Simulation summary

r2SCAN run on ordered Hf0.5Zr0.5O2 (P-1), Y incorporated on the Hf sublattice, an ordered alloy finished: nearest-neighbour Y–O distance, charge state +1 = 2.17 Å, Δr(Y) from the lattice site, q = +1 = 0.16 Å, nearest-neighbour Y–O distance, charge state 0 = 2.16 Å, Δr(Y) from the lattice site, q = 0 = 0.07 Å
DD-RSH-CAM run on alpha-SnO (P4/nmm), Y on Sn's site finished: nearest-neighbour Y–O distance, charge state +1 = 2.19 Å, Δr(Y) from the lattice site, q = +1 = 0.06 Å
DD-RSH-CAM run on dysprosium sesquioxide (Dy2O3) (Ia-3), Y incorporated on the Dy sublattice, on the 8a site with 6 O neighbours at a mean 2.28 Å (remark: this charge state isn't settled) finished: nearest-neighbour Y–O distance, charge state +2 = 2.13 Å, Δr(Y) from the lattice site, q = +2 = 0.33 Å, nearest-neighbour Y–O distance, charge state +1 = 2.17 Å, Δr(Y) from the lattice site, q = +1 = 0.12 Å, nearest-neighbour Y–O distance, charge state 0 = 2.25 Å, Δr(Y) from the lattice site, q = 0 = 0.00 Å
DD-RSH-CAM run on ordered PbZr0.5Ti0.5O3 (R3m), Y incorporated on the Ti sublattice (remark: this charge state isn't settled) finished: nearest-neighbour Y–O distance, charge state 0 = 2.15 Å, Δr(Y) from the lattice site, q = 0 = 0.09 Å, nearest-neighbour Y–O distance, charge state -1 = 2.14 Å, Δr(Y) from the lattice site, q = -1 = 0.03 Å